DFT results

With r²SCAN+rVV10, we obtain for the reaction [C5H7O2]* + Hf(MeCp)2Me2 → Me* + [C5H7O2]Hf(MeCp)2Me* (Hf(MeCp)2Me2 = dimethylbis(methylcyclopentadienyl)hafnium) at a full inhibitor layer of acetylacetone (enol) (bound by Hacac + OH* → C5H7O2* + H2O; 3.3 per nm²), less one molecule per cell, on a-HfO₂ (6.7 OH/nm²) (1.19 nm² cell) (remark: an unconfirmed saddle; one patch of a glass that a learned potential made) a QTAIM charge of the reacting O atom at the transition state of -1.30 e and a QTAIM charge of the reacting C atom at the transition state of -0.56 e.